Computed values

optB88-vdW//rev-vdW-DF2 gives the reaction Co(acac)3* → Co(CH3C(O)CHC(CH2)O)(acac)2* + H* on Co/Si-terminated CoSi(100) precovered with 2.6 CH3 per nm² (1.56 nm² cell, acac: acetylacetonate) (remark: the same calculation in rev-vdW-DF2 missed its lab check on clean surfaces' barriers; any barrier to entering the layer is left out) an energy of the transition state relative to the gas-phase reactant of -1.32 eV.
r2SCAN+rVV10//rev-vdW-DF2 gives the reaction Ir(EtCp)(cod)* → Ir(cyclo[CCH2CH2CHCHCH2CH2CH])(EtCp)* + H* on Ir(211) precovered with 1.1 (EtCp) per nm² (1.82 nm² cell, cod: 1,5-cyclooctadiene) (remark: the same calculation in rev-vdW-DF2 missed its lab check on clean surfaces' barriers; the barrier may be far too high, as the path may not begin at the reactant's lowest pose; the layer rearranges into a higher form than its reference, and a lower one may exist; the search may have missed a lower arrangement of the layer; any barrier to entering the layer is left out) an energy of the transition state relative to the gas-phase reactant of -3.69 eV.